First-principles data

crystal; system; method; remark; quadrupole coupling eQVzz/h of ²⁷Al [MHz]; field-gradient asymmetry η; net spin on the atom (in its Voronoi cell) [electrons]
sapphire (aluminium oxide); Sb at the Al position, charge +1, spin 1/2, about C3 symmetry, nucleus: Al with 6 O at 1.84 to 1.98 Å, 3.25 Å from the atom with the most spin, mean of 3 alike; DFT-HSE06; this charge is never the stable one; 2.57; 0.50; 0.000